First-principles data

formula & symmetry & case & theory & remark & result \\
\hline
CNTi$_{2}$ & I4$_{1}$/amd & O interstitial migration, at rest O takes a site of N and pushes that atom out, in the fastest direction, along [001], under 1 bar each of H2O and H2, as if the solution stayed dilute and no compound formed & r2SCAN+rVV10 + harmonic transition-state theory on rescaled r2SCAN geometries and vibrations & not checked against measurements; the lowest interstitial has a host atom off its site, which may take a high barrier to reach; in the undisturbed crystal it would dissolve less, bind to vacancies much more strongly and perhaps move faster; reaching this path from the most stable site may cost more & common logarithm of the permeability coefficient in atoms per metre per second at 100 °C -44.1; common logarithm of the permeability coefficient in atoms per metre per second at 400 °C -15.6; common logarithm of the permeability coefficient in atoms per metre per second at 800 °C -2.2 \\
reaction in water with HCl and SnF$_{3}$(OSi(OH)$_{3}$) as reactants and Si(OH)$_{4}$ and SnF$_{3}$Cl as products & - & undissociated molecules at 1 mol/L in pure water, no explicit solvent & DLPNO-CCSD(T)/CBS//B3LYP-D4 plus ωB97M-V/SMD solvation & checked against only a few measurements & ΔG$_{rxn}$ at 25 °C -50.8 kJ/mol \\
clean c-TaN(100) with a distorted structure & - & C atom (bonded to 3 H and C; one of 2 alike) of intact adsorbed ZnEt2, coverage 0.65 per nm² & PBEsol ΔSCF on r2SCAN+rVV10 geometries & its lab check passed, but had no case like this; the thin slab distorts; the surface is metastable, as it has a lower form; the slab is probably too thin, so it may be 0.4 eV off & E$_{B}$(C 1s) (E$_{F}$ = 0, calibrated to one experimental line) 285.37 eV \\
cubic O$_{3}$SrTi & Pm$\bar{3}$m & Cd$_\text{Sr}$, in the growth that favours it most, with chemical potentials relative to the elements of -1.42 eV for Cd and -5.91 eV for Sr & r2SCAN with HSE06 band edges & not checked against measurements & formation energy at the VBM for charge state +2 -0.49 eV; formation energy at the VBM for charge state 0 0.75 eV; formation energy (E$_{F}$ = E$_{g}$/2) 0.75 eV \\
cubic O$_{3}$Y$_{2}$ & Ia$\bar{3}$ & Ge$_\text{Y}$–F$_\text{O}$, in its lowest form at each charge & DD-r2SCAN & not checked against measurements & V$_{rel}$ (q = 0) 4.9 Å3; minimum dE_f/dε over defect orientations for biaxial tensile strain in the (001) plane, charge state 0 -59 meV/%; maximum dE_f/dε over defect orientations for biaxial tensile strain in the (001) plane, charge state 0 -27 meV/%; dE_f/dε for uniaxial stress ∥ [110] (ε > 0 in tension, q = 0, min. over orientations) -43 meV/%; rate of change of the formation energy with uniaxial-stress tensile strain along [110], q = 0, highest value over orientations 2 meV/% \\
gas-phase dissociative electron attachment e⁻ + SiF2(OSiMe3) → SiF2 + OSiMe3⁻ & - & - & CCSD(T)//ωB97X-D3(BJ) & not checked against measurements & 0 K thermochemical threshold energy 0.71 eV \\
amorphous InGaZnO$_{4}$ slab bearing 6.9 OH per square nanometer of surface & - & band of the bend of OH bonded to Ga (the lower in wavenumber of 2 such; one mode per cell) at the reacting site before the step O-H* + HfCl4 → O-HfCl3* + HCl, 1.2 nm² cell & r2SCAN+rVV10 & not checked against measurements; one small patch, and a learned potential made the glass & I$_{IR}$ per cell (E ⊥ surface) 25 km/mol \\
OH on F-precovered Ir(211) (14.6 F/nm²) & - & 1.09 nm² cell & optB88-vdW//rev-vdW-DF2 & the same calculation in rev-vdW-DF2 missed its lab check on clean surfaces; the layer rearranges into a higher form than its reference, and a lower one may exist; the layer has a lower arrangement that the search missed & ΔE$_{form}$ (ref. H$_{2}$O(g) and H$_{2}$(g)) 0.30 eV; change in adsorption energy relative to the clean surface (positive = weaker binding) 1.01 eV \\
amorphous In-Ga-O with In:Ga = 1:5 & - & O atom (bonded to 2 In and 2 Ga; 2.77 Å from the defect) at interstitial H (charge -1; as H on metal; nearest metals Ga at 1.6 Å, Ga at 2.1 Å, In at 2.9 Å, Ga at 3.0 Å and Ga at 3.0 Å) & DFT-r2SCAN & not checked against measurements; a learned potential made the glass; usually not the lowest form at this charge; without the cell's charged background, about 0.2 eV higher per unit of positive charge; with the core hole its sign may differ & initial-state O 1s core-level binding energy shift relative to the O average in the defect-free film -0.33 eV; O 1s binding energy shift in the initial-state approximation, relative to the same atom without the defect -0.04 eV \\
C$_{6}$H$_{6}$ on (131)-oriented C54 TiSi$_{2}$ with a mixed Si/Ti terminating layer (crystal axes chosen so that a < b < c) & - & - & detailed balance with unit sticking on optB88-vdW//rev-vdW-DF2 & the same calculation in rev-vdW-DF2 missed its lab check on binding energies & log10(k$_{des}$/s⁻¹) at 200 °C 2.4; log10(k$_{des}$/s⁻¹) at 300 °C 4.9; log10(k$_{des}$/s⁻¹) at 400 °C 6.6 \\
AlNTi$_{2}$ & P6$_{3}$/mmc & vacancy-mediated migration of Na, on Al's site, paired with a vacancy of Al & DFT-r2SCAN & this method missed its lab check & activation energy for diffusion with a frozen-in vacancy concentration 0.74 eV \\
alpha-GaN & - & Si$_\text{Ga}$–Mn$_\text{Ga}$, charge 0, spin 5/2, about Cs symmetry, nucleus: Ga with 4 N at 1.91 to 1.96 Å, 3.2 Å from the atom with the most spin, mean of 2 alike & PBEsol on HSE06 geometries & the isotropic part lacks core polarization & Fermi contact term for ⁶⁹Ga 11.2 MHz; axial hyperfine coupling constant b of ⁶⁹Ga (with A∥ = a + 2b) 0.62 MHz \\
ordered Hf$_{0.5}$Zr$_{0.5}$O$_{2}$ & P$\bar{1}$ & F$_\text{i}$, an ordered alloy & DD-RSH-CAM & the guest may have taken a host atom's site & distance between F and its nearest neighbor Hf in the +3 charge state 2.15 Å; distance between F and its nearest neighbor Hf in the +2 charge state 2.14 Å \\
reactant complex of the gas-phase abstraction Ru(cymene)(tmm) + F → Ru(cyclo[C(CH(CH3)2)CHCHC(CH2)CHCH])(tmm) + HF & - & doublet; cymene: p-cymene, tmm: trimethylenemethane & ωB97X-D3(BJ) & - & ΔS(298 K, 1 bar) relative to separated reactants -115.9 J/(mol K); Ru–F distance for the extra bond between the two reactants 2.02 Å; Ru-F Mayer bond order (extra bond between the reactants) 0.54; Hirshfeld fragment charge (first reactant) 0.40 e; summed atomic spin populations Σρ_spin of the reactant 1 fragment 0.93 \\
polar orthorhombic (Pca21) Hf0.5Zr0.5O2 with Al on 3.12% of the cation sites and P on 3.12% of the cation sites & - & stress-free, one quasi-random Hf15Zr15AlPO64 cell, uniform polarization reversal through the tetragonal structure & HSE06 on r2SCAN+rVV10 geometries & not checked against measurements; the tetragonal structure is distorted & energy barrier for polarization reversal 52.6 meV per formula unit \\
MoP & P$\bar{6}$m2 & Cd$_\text{P}$ & DFT-r2SCAN & not checked against measurements & defect formation energy of dissolved Cd, chemical potentials fixed by bulk Cd and bulk P 4.03 eV \\
second transition state in the aqueous cleavage of the Si-Si bond of SiF3-SiH2CH3 (a cluster model of carbon-doped silicon) by HF2⁻ & - & 3 further explicit waters, etchant at 1 mol/L, associative path; at this point: Si-F forms and H transfer & ωB97M-V/SMD//B3LYP-D4 & - & WBI(Si–Si_leaving) 0.87; IAO partial charge of the central Si 1.65 e; net atomic charge of the leaving Si from IAO population analysis 0.51 e; Wiberg bond index of the forming Si–F bond 0.17 \\
vapor-phase conversion of WO$_{2}$Cl$_{2}$ and GeH$_{3}$ into WO$_{2}$Cl and GeH$_{3}$Cl by an abstraction mechanism & - & - & ωB97M-V//ωB97X-D3(BJ) & - & ratio of the Eckart tunneling-corrected to the uncorrected rate constant for the highest TS at 100 °C 1; ratio of the Eckart tunneling-corrected to the uncorrected rate constant for the highest TS at 200 °C 1; ratio of the Eckart tunneling-corrected to the uncorrected rate constant for the highest TS at 300 °C 1; ratio of the Eckart tunneling-corrected to the uncorrected rate constant for the highest TS at 400 °C 1 \\
antiparallel bilayer of GaSe-type InTe with its upper layer shifted 7/12 of the cell's long diagonal from AbbA AccA stacking & - & sites lettered from the bottom, anions in capitals, AbbA BaaB is at 1/3 & r2SCAN+rVV10 & not checked against measurements & relative stacking energy (reference: AbbA BaaB) 12.76 meV per unit cell; interlayer distance between facing atomic planes 3.456 Å \\
TiSi & Pnma & antisite disorder, long-range order parameter 0.50, where 1 is ordered and 0 random, begun with parallel moments & DFT-PBEsol & the lattice partly rebuilt itself on relaxing; a cell changed shape, which a film might not allow; relaxed without spin & rough proportion of the projected density of states (PDOS) at the Fermi energy due to titanium 93 %; rough proportion of the projected density of states (PDOS) at the Fermi energy due to silicon 7 % \\
w-AlN & - & H$_\text{i}$–Mg$_\text{Al}$, charge -1, spin 1/2, about Cs symmetry, nucleus: H with 3 Al at 1.97 to 2.06 Å and 3 N at 2.07 to 2.14 Å, part of the defect and with the most spin & PBEsol on HSE06 geometries & this charge is never the stable one & A$_{iso}$(¹H) 961 MHz; ¹H anisotropic hyperfine constant b (A∥ = a + 2b) 1.09 MHz; N↑ − N↓ in the atom's Voronoi cell 0.474 electrons \\
CH$_{3}$CH$_{2}$OH on the (0001) surface of ruthenium precovered with 2.9 PF$_{3}$ species per nm² & - & 1.02 nm² cell & RPBE//rev-vdW-DF2 & the same calculation in rev-vdW-DF2 missed its lab check on clean surfaces & adsorption energy ΔE$_{ads}$ (exothermic negative) -0.03 eV; change in adsorption energy relative to the clean surface (positive = weaker binding) 0.00 eV \\
single Co adatom on Cu(100) with 0.25 ML Zn substituted into the top layer & - & - & transition-state theory on RPBE with r2SCAN+rVV10's prefactor & not checked against measurements; the added element's arrangement is assumed & rate constant k$_{hop}$(25 °C) per path, easiest direction 190 s⁻¹; rate constant k$_{hop}$(100 °C) per path, easiest direction 22000 s⁻¹; rate constant k$_{hop}$(250 °C) per path, easiest direction 5e+06 s⁻¹; rate constant k$_{hop}$(400 °C) per path, easiest direction 1e+08 s⁻¹ \\
CaF$_{2}$ & Fm$\bar{3}$m & V$_\text{Ca}$, net spin 1 μB at charge -1 and 0 μB at charge -2 & HISS & one vibration describes it poorly; such barriers missed their lab check, and real ones can be far lower & height of the crossing point above the initial-state minimum in the configuration coordinate diagram, electron capture at q = -1 1.12 eV \\